{"formula": "MgCd3Zn2S6(10-10)", "sg": "P31m", "case": "12.0 Å thick", "xc": "DFT (PBEsol)", "conduction band minimum below the vacuum level [eV]": 4.10}
{"formula": "Ba2Mg2Ga", "sg": "P-1", "case": "Al substituting for Ga, 1 in 6", "xc": "HSE06 hybrid DFT", "ΔE_sub [eV]": 0.43}
{"formula": "HfTa4Ir5", "sg": "P4/mmm", "xc": "HSEsol", "calculated electronic band gap [eV]": 0.00}
{"formula": "Zr6GeBi2", "sg": "P-62m", "xc": "PET-OMat-S (machine-learned potential)", "frequency of the lowest Γ-point optical mode (negative values denote imaginary frequencies) [cm-1]": 73.22}
{"formula": "TaWO4", "sg": "Cm", "case": "sheet, 2 layers", "xc": "r²SCAN+D3(BJ)", "near-Fermi-level density of states (DOS, window half-width ≈ 0.2 eV) [states/eV per atom]": 0.325}
{"formula": "BaRh2Sb(10-10)", "sg": "R-3m", "case": "6.5 Å thick", "xc": "DFT (PBEsol)", "work function [eV]": 3.65}
{"formula": "YAgS2(11-20)", "sg": "P3m1", "case": "10.0 Å thick", "xc": "HSE06 hybrid DFT", "conduction band minimum below the vacuum level [eV]": 2.48}
{"formula": "Mo2Si3C5(010)", "sg": "Imm2", "case": "15.3 Å thick", "xc": "MS1", "remark": "doubtful: it includes the strain energy of another functional's geometry", "γ_surf [J m⁻²]": 1.60}
{"formula": "Mn2Ga5", "case": "(100) film, about 9 Å thick, with In for the outermost Ga", "xc": "r2SCAN meta-GGA", "near-Fermi-level density of states (DOS, window half-width ≈ 0.2 eV) [states/eV per atom]": 0.403, "spin polarization near E_F [%]": -10.44, "highest spin moment of any atom [μB]": 3.452}
{"formula": "Fe6Co(0001)", "sg": "R-3m", "case": "11.3 Å thick", "xc": "DFT (PBEsol)", "near-Fermi-level density of states (DOS, window half-width ≈ 0.2 eV) [states/eV per atom]": 1.031, "spin polarization near E_F [%]": 19.30, "highest spin moment of any atom [μB]": 2.844}
{"formula": "La5PbSiO12", "sg": "C2", "xc": "r2SCAN meta-GGA", "bulk modulus B [GPa]": 131}
{"formula": "Nb3WSe8", "case": "sheet", "xc": "TM", "work function [eV]": 5.49}
{"formula": "KNa2YBr6", "sg": "R3", "xc": "r2SCAN meta-GGA", "mean atomic volume [Å^3/atom]": 33.0}
{"formula": "Sc4Li2AlGa3", "sg": "Amm2", "xc": "r2SCAN meta-GGA", "near-Fermi-level density of states (DOS, window half-width ≈ 0.4 eV) [states/eV per atom]": 0.687, "formation energy referenced to the P4/mbm phases of Sc2LiGa2 and Sc2LiAl2 [meV atom⁻¹]": 0.942}
{"formula": "HfTi4C2N3", "sg": "R3m", "case": "S substituting for C (next to 6 Ti), 1 in 8", "xc": "r2SCAN meta-GGA", "lattice constant a [angstrom]": 3.099, "c [angstrom]": 37.67, "⟨d⟩ from the doped site to its 6 NNs [angstrom]": 2.342, "relative variation of the volume per atom [%]": 2.393}
{"formula": "Ti5Al2CN2", "sg": "R-3m", "case": "neutral C monovacancy (V_C), 40-atom simulation cell, with respect to the elemental phases", "xc": "optPBE-vdW", "remark": "doubtful: it includes the strain energy of another functional's geometry", "energy of formation [eV]": 2.96}
{"formula": "NbFeGe", "sg": "Pnma", "case": "(010) surface, 7.6 Å film", "xc": "HSE06 hybrid DFT", "near-Fermi-level density of states (DOS, window half-width ≈ 0.2 eV) [states/eV per atom]": 0.317, "spin polarization near E_F [%]": -18.39, "highest spin moment of any atom [μB]": 3.228}
{"formula": "orthorhombic perovskite BTO", "case": "Mo-for-Ti substitution (Mo_Ti), sublattice concentration 1/8", "xc": "HSE06 hybrid DFT", "calculated width of the largest electronic gap close to E_F [eV]": 1.740, "calculated HOMO-LUMO gap [eV]": 1.038, "total spin moment m_s of the cell [μB]": 2, "highest spin moment of any atom [μB]": 1.150, "observed": "BaTiO3 (perovskite): band gap = 3.2 eV (approximate, undoped)"}
{"formula": "VRu2Zn", "sg": "Fm-3m", "case": "neutral Zn antisite on the vanadium site (Zn_V), 32 atoms per supercell", "xc": "r2SCAN meta-GGA", "average outward displacement of the defect's nearest neighbors [angstrom]": 0.007, "largest host-atom relaxation distance [angstrom]": 0.007}
{"formula": "Bi2Si3O9", "sg": "P6_3/m", "case": "Fe-for-Si substitution (Fe_Si), sublattice concentration 1/6", "xc": "HSE06 hybrid DFT", "calculated width of the largest electronic gap close to E_F [eV]": 1.891, "calculated HOMO-LUMO gap [eV]": 1.537, "total spin moment m_s of the cell [μB]": 4, "highest spin moment of any atom [μB]": 3.458}
{"formula": "Ga2Se2Te", "sg": "I4_1md", "case": "Au-for-Ga substitution (Au_Ga), sublattice concentration 1/16", "xc": "HSE06 hybrid DFT", "calculated width of the largest electronic gap close to E_F [eV]": 1.891, "calculated HOMO-LUMO gap [eV]": 0.512}
{"formula": "ThSi2-type YSi2", "sg": "I41/amd", "case": "Mn substituting for Y, 1 in 10", "xc": "DFT (PBEsol)", "near-Fermi-level density of states (DOS, window half-width ≈ 0.4 eV) [states/eV per atom]": 0.468, "spin polarization near E_F [%]": -5.31, "total spin moment m_s of the cell [μB]": 1.194, "highest spin moment of any atom [μB]": 1.290}
{"formula": "Zr2CuAs4", "sg": "P-4m2", "case": "neutral As antisite on the Zr site (As_Zr), 28 atoms per supercell", "xc": "r2SCAN meta-GGA", "average outward displacement of the defect's nearest neighbors [angstrom]": 0.009, "largest host-atom relaxation distance [angstrom]": 0.065}
{"formula": "CdInSbSe", "sg": "R3m", "case": "Al substituting for Cd, 1 in 7", "xc": "DFT (PBEsol)", "calculated HOMO-LUMO gap [eV]": 0.000}